Simulation summary

Crystal	Symmetry	Case	Method	Remark	Formation enthalpy [eV]
Y4BiAs2Se	#10	neutral interstitial Bi, 32-atom supercell, referenced to the pure elements	HSE06 hybrid DFT	doubtful: it includes the strain energy of another functional's geometry	3.47
MgRuNiAl	#216	neutral Al-on-Ni antisite defect, 32-atom supercell, referenced to the pure elements	r2SCAN meta-GGA	-	0.13
MgRh2In	P4/mmm	neutral In-on-Rh antisite, 32-atom cell, from the pure elements	r2SCAN meta-GGA	-	1.26
ScAlGe	#129	neutral Al vacancy, 24-atom supercell, referenced to the pure elements	DFT-LDA	doubtful: it includes the strain energy of another functional's geometry	0.78
Sn4PtS10	#164	neutral Sn vacancy (site 2 of 2), 45-atom supercell, referenced to the pure elements	rVV10	-	2.83
Ti4ZnN2	#63	neutral interstitial O atom, 42-atom supercell, referenced to the pure elements	r2SCAN meta-GGA	-	-3.16
Sr2Zn3Al5	P-4m2	neutral Al-on-Zn antisite (4-fold site), 30-atom cell, from the pure elements	MACE-MPA-0 (machine-learned potential)	-	-0.18
K2SnSeTe	#2	neutral K vacancy (6-fold site), 30-atom supercell, referenced to the pure elements	r2SCAN+rVV10	-	2.49
CaAuAgIn	#216	neutral In vacancy, 32-atom supercell, referenced to the pure elements	HSE06 hybrid DFT	doubtful: it includes the strain energy of another functional's geometry	1.56
La2Au7Al3	#10	neutral interstitial B atom, 24-atom supercell, referenced to the pure elements	HSE06 hybrid DFT	doubtful: it includes the strain energy of another functional's geometry	1.96
Nb5C4N	#166	neutral C vacancy (site 2 of 2), 40-atom supercell, referenced to the pure elements	r2SCAN meta-GGA	-	0.50
HfZrSe3Te	#164	neutral Hf vacancy, 36-atom supercell, referenced to the pure elements	r2SCAN+D3(BJ)	-	8.05
MgPt2Pd8	#2	neutral Pt vacancy, 33-atom supercell, referenced to the pure elements	DFT (PBEsol)	-	1.59
Zr4PdAg	#123	neutral Pd vacancy, 24-atom supercell, referenced to the pure elements	HSE06 hybrid DFT	doubtful: it includes the strain energy of another functional's geometry	2.54
ordered Sn0.4375Si0.0625Ge0.5	#1	neutral interstitial F atom, 32-atom supercell, referenced to the pure elements	SevenNet-l3i5 (machine-learned potential)	-	-2.61
Pd4In3Al	P4/mmm	neutral Pd-on-Al antisite, 32-atom cell, from the pure elements	N12	doubtful: it includes the strain energy of another functional's geometry	1.11